DFT results

methylated amorphous SiO2 as a model for SiOCH, with 2.8 Si–CH3 nm⁻² and 1.4 OH nm⁻², reaction O-[C3H9Si]* + AlHMe2 → O-AlHMe* + [C3H9Si]Me (AlHMe2 = hydridodimethylaluminium) at a full inhibitor layer of (dimethylamino)trimethylsilane (bound by SiMe3(NMe2) + H* → SiC3H9* + C2H7N; 0.7 per nm²), 1.45 nm² of surface per supercell by r²SCAN+rVV10 (remark: one patch of a glass that a learned potential made; the slab may have a lower form) → length of the reacting Si–C bond in the transition-state structure 2.54 Å, length of the reacting Al–O bond in the transition-state structure 1.82 Å, length of the reacting Si–O bond in the transition-state structure 1.97 Å, length of the reacting Al–C bond in the transition-state structure 2.02 Å
OH-terminated amorphous Al2O3 (7.2 OH nm⁻²), reaction O-[C3H9Si]* + ZnEt2 → O-ZnEt* + [C3H9Si]Et (ZnEt2 = diethylzinc) at a full inhibitor layer of (dimethylamino)trimethylsilane (bound by SiMe3(NMe2) + H* → SiC3H9* + C2H7N; 2.7 per nm²), 1.11 nm² of surface per supercell by r²SCAN+rVV10 (remark: one patch of a glass that a learned potential made; the slab has a lower form) → length of the reacting Si–C bond in the transition-state structure 2.19 Å, length of the reacting Zn–O bond in the transition-state structure 1.89 Å, length of the reacting Si–O bond in the transition-state structure 1.80 Å, length of the reacting Zn–C bond in the transition-state structure 2.24 Å